At the DFT-r2SCAN level, a Ga atom (bonded to 5 O; to 4 O without the defect; 2.40 Å from the defect) at interstitial H (charge -1; as a hydroxyl; nearest metals Ga at 2.4 Å, Zn at 2.8 Å, In at 2.9 Å, Ga at 3.0 Å and Ga at 3.2 Å) in low-density non-crystalline InGaZnO4 (mass density 5.24 g/cm³) (remark: such values missed their lab check; a learned potential made the glass; it may ionize in a larger cell; metals trap two of the electrons, and in HSE06 such forms are almost never as stable as charge +1; includes a lasting rearrangement of the glass) shows a NQCC C_Q for Ga-71 of -19.7 MHz and an EFG tensor asymmetry of 0.74.